Simulation summary

| Crystal | System | Method | Smallest-magnitude principal component of the carbon-13 HFC tensor [MHz] | ¹³C hyperfine tensor eigenvalue with the second-largest absolute value [MHz] | Principal ¹³C hyperfine coupling constant of largest magnitude [MHz] | Core-polarization contribution to the ¹³C isotropic hyperfine coupling constant [MHz] |
|---|---|---|---|---|---|---|
| 4H-SiC | complex of Mg replacing Si and As replacing Si (MgSi–AsSi), 4H polytype, charge 0, spin 1/2, on the quasi-cubic site of Si and the quasi-cubic site of Si, about C1 symmetry, nucleus: C with 4 Si at 1.88 to 1.90 Å, 2.87 Å from the atom with the most spin, the lower in isotropic coupling's size of 2 such | HSE06 | 9.80 | 9.93 | 30.1 | -7.22 |